First-principles data

According to r²SCAN, TlGe3TaO9 (P-6c2) has a B of 73.0 GPa.

According to r²SCAN, Mg2GaAs (R-3m) has a reflectance (λ = 450 nm) of 43 %, a reflectance (λ = 550 nm) of 36 %, a reflectance (λ = 633 nm) of 34 % and a reflectance (λ = 650 nm) of 34 %.

According to r²SCAN, CrPd14Te (P4/mmm) has a volume per atom of 15.2 Å^3/atom.

At the HSE level, TlCuNpS3 (Cmcm) shows a computed band gap of 1.68 eV.

At the r2SCAN+U level, Ca2V3O8 (C2/m) shows a depth of the other spin channel's band edge below the valence band maximum of 1.67 eV and an opposite-spin conduction band edge above the CBM of 0.67 eV.

At the r²SCAN level, Nb2IrSi2 (C2/m) shows a plasma frequency ω_p of 2.45 eV, a root mean square (RMS) electron velocity on the Fermi surface of 3.18 ×10⁵ m/s, a λ × ρ_0 of 28.7 ×10⁻¹⁶ Ω m², a minimum plasma frequency of 2.24 eV, a largest principal value of ω_p of 2.64 eV and a best-axis ρλ of 24.7 ×10⁻¹⁶ Ω m².

According to r²SCAN, Ru2GaB (Cmcm) has an absorption cross section per unit volume of a small sphere in water from 400 to 700 nm of 11 μm²/μm³ and an absorption cross section per unit volume of a small sphere in water from 700 to 1350 nm of 5.4 μm²/μm³.

According to r²SCAN, Ti3SnN2 (P63/mmc) has an occupation n_2p per N atom of 4.2 and an occupied N 2p band center relative to the Fermi level of -5.57 eV.

At the r²SCAN level, La2MnZrS6 (P21/c) shows an occupation n_5d per La atom of 1.7, an occupation n_4f per La atom of 0.2, a lanthanum 4f band centre (filled states only, valence band top at zero) of -1.92 eV, an occupation n_3d per Mn atom of 5.3, a manganese 3d band centre (filled states only, valence band top at zero) of -2.72 eV and an occupation n_4d per Zr atom of 2.6.

At the r²SCAN level, Heusler Pd2MnAl shows a spontaneous magnetization of 0.88 T and a DOS spin polarization at E_F of -19 %.

At the r²SCAN level, Sc4ZrIn5 (P4/mmm) shows a net magnetic moment μ of 0.00 μB/atom.

At the r2SCAN+U level, Fe3CrSb2(PO4)6 (R3) shows a valence band effective density of states N_v at 300 K of 1.1e+21 cm^-3, an energy offset ΔE to the next same-spin valence band of 0.00 eV and a depth of the opposite-spin valence-band top below the VBM of 0.48 eV.